DFT results

| Compound | Space group | Functional | Bulk modulus [GPa] |
|---|---|---|---|
| CaAuAs | P-6m2 | PET-MAD-S 1.6 (machine-learned potential) | 58 |
| InAl2PBi2 | P3m1, no. 156 | PET-MAD-S 1.6 (machine-learned potential) | 49 |
| SrRuZn | P-6m2, no. 187 | PET-OMat-S (machine-learned potential) | 57 |
| VPtGa2 | P4/mmm, no. 123 | HSE06 | 180 |